Calculated properties

Crystal & Space group & Method & Bulk modulus [GPa] \\
\hline
Hf2Si & P-62m & r2SCAN & 145 \\